Computed values

CrMo2S4 in #15
functional: DFT (r2SCAN)
d_NN(Mo–S): 2.35 Å
d_NN(Cr–S): 2.46 Å

MoNi2Pd5 in #55
functional: DFT (r2SCAN)
d_NN(Ni–Pd): 2.60 Å
d_NN(Mo–Ni): 2.63 Å
d_NN(Mo–Pd): 2.65 Å

CdMnPuO6 in P-31c
functional: r2SCAN+U
d_NN(Mn–O): 1.91 Å
d_NN(Pu–O): 2.06 Å
d_NN(Cd–O): 2.31 Å

FrAu in Pm-3m
functional: DFT (r2SCAN)
d_NN(Fr–Au): 3.76 Å

TiNb2Te4Se2 in #160
functional: r2SCAN+rVV10
d_NN(Ti–Se): 2.61 Å
d_NN(Nb–Te): 2.80 Å

La2MnPt3Ge4 in #115
functional: DFT (r2SCAN)
d_NN(Pt–Ge): 2.51 Å
d_NN(Mn–Ge): 2.59 Å
d_NN(La–Ge): 3.31 Å

Co14Al in #136
functional: DFT (r2SCAN)
nearest-neighbour spacing d(Co–Co): 2.25 Å
d_NN(Co–Al): 2.36 Å

C21H15ClO in #9
functional: r2SCAN+rVV10
d_NN(C–H): 1.08 Å
d_NN(C–O): 1.23 Å
nearest-neighbour spacing d(C–C): 1.35 Å
d_NN(C–Cl): 1.74 Å

FeNi5 in #12
functional: DFT (r2SCAN)
nearest-neighbour spacing d(Ni–Ni): 2.46 Å
d_NN(Fe–Ni): 2.47 Å

ScRhAl5 in P4/mmm
functional: DFT (r2SCAN)
d_NN(Rh–Al): 2.50 Å
nearest-neighbour spacing d(Al–Al): 2.72 Å
d_NN(Sc–Al): 2.89 Å

Ag6ZnAl in #187
functional: DFT (r2SCAN)
nearest-neighbour spacing d(Ag–Ag): 2.82 Å
d_NN(Ag–Al): 2.85 Å
d_NN(Ag–Zn): 2.85 Å

La2Rh4Ga3Sn in #115
functional: DFT (r2SCAN)
d_NN(Rh–Ga): 2.48 Å
d_NN(Rh–Sn): 2.60 Å
d_NN(La–Rh): 3.24 Å

Mg4NiRh3 in #166
functional: DFT (r2SCAN)
d_NN(Mg–Rh): 2.62 Å
d_NN(Mg–Ni): 2.66 Å

Ti4C2PS in P-6m2
functional: DFT (r2SCAN)
d_NN(Ti–C): 2.16 Å
d_NN(Ti–P): 2.51 Å
d_NN(Ti–S): 2.51 Å

Ba2NiPt3Sb4 in P-4m2
functional: DFT (r2SCAN)
d_NN(Ni–Sb): 2.69 Å
d_NN(Pt–Sb): 2.69 Å
d_NN(Ba–Ni): 3.50 Å

ScIrBi in #216
functional: DFT (r2SCAN)
d_NN(Ir–Bi): 2.79 Å
d_NN(Sc–Ir): 2.79 Å

Sc4SbPTe2 in #10
functional: DFT (r2SCAN)
d_NN(Sc–P): 2.65 Å
d_NN(Sc–Sb): 2.84 Å
d_NN(Sc–Te): 2.92 Å

Fe4SnAs12 in #204
functional: DFT (r2SCAN)
d_NN(Fe–As): 2.38 Å
d_NN(Sn–As): 3.15 Å

Mo3I8 in #14
functional: r2SCAN+U+rVV10
d_NN(Mo–I): 2.77 Å
nearest-neighbour spacing d(I–I): 2.80 Å

BaCa2Zn2Ga2 in #166
functional: DFT (r2SCAN)
d_NN(Zn–Ga): 2.65 Å
d_NN(Ca–Ga): 3.01 Å
d_NN(Ba–Zn): 3.61 Å

Ag8Ga2Al3 in #12
functional: DFT (r2SCAN)
d_NN(Ag–Al): 2.53 Å
d_NN(Ag–Ga): 2.58 Å

CaRuF6 in P312
functional: DFT (r2SCAN)
d_NN(Ru–F): 1.92 Å
d_NN(Ca–F): 2.27 Å

Na2Zn3Cl8 in R-3m
functional: DFT (r2SCAN)
d_NN(Zn–Cl): 2.46 Å
d_NN(Na–Cl): 2.78 Å

CsCl-type europium sulfide
functional: DFT (r2SCAN)
d_NN(Eu–S): 3.10 Å

LiAgPtF6 in P-31c
functional: DFT (r2SCAN)
d_NN(Pt–F): 1.95 Å
d_NN(Li–F): 2.03 Å
d_NN(Ag–F): 2.41 Å

Tl2Cd3PuF12 in R-3m
functional: r2SCAN+U
d_NN(Pu–F): 2.16 Å
d_NN(Cd–F): 2.19 Å
d_NN(Tl–F): 2.74 Å

Y2NiZnSi2 in #25
functional: DFT (r2SCAN)
d_NN(Ni–Si): 2.25 Å
d_NN(Zn–Si): 2.37 Å
d_NN(Y–Si): 3.00 Å
d_NN(Y–Ni): 3.02 Å

KNiNp2S4 in Cmcm
functional: DFT (r2SCAN)
d_NN(Ni–S): 2.27 Å
d_NN(Np–S): 2.70 Å
d_NN(K–S): 3.17 Å

CaPdSi in #14
functional: DFT (r2SCAN)
d_NN(Pd–Si): 2.41 Å
d_NN(Ca–Pd): 2.92 Å

KPbVO4 in Pnma
functional: DFT (r2SCAN)
d_NN(V–O): 1.68 Å
d_NN(Pb–O): 2.33 Å
d_NN(K–O): 2.75 Å

KNbMoO6 in P3
functional: DFT (r2SCAN)
d_NN(Mo–O): 1.81 Å
d_NN(Nb–O): 1.87 Å
d_NN(K–O): 2.74 Å

La6Bi2AsSe3 in #12
functional: r2SCAN+rVV10
d_NN(La–As): 3.06 Å
d_NN(La–Se): 3.06 Å
d_NN(La–Bi): 3.22 Å